compound & case & functional & shortest H bond length at the most stable site at the domain wall [angstrom] & Bader atomic charge of H in the minimum-energy configuration at the domain wall [e] & shortest bond length of H in the energetically favoured domain [angstrom] & Bader charge of H in its preferred domain [e] \\
\hline
proton bonded to O at the 180° domain wall on (010) in polar orthorhombic (Pca2₁) Hf₀.₅Zr₀.₅O₂ & with the tetragonal pattern reversed and the polar layers in register, which is locally Pbca, cations ordered in planes that alternate along c, charge +1, defect at (0.25, 0.75, 0.25) of the non-polar parent's cell, 3-fold O site, one defect per 53 Å² of wall & r2SCAN+rVV10 & 0.97 & 0.57 & 0.97 & 0.57 \\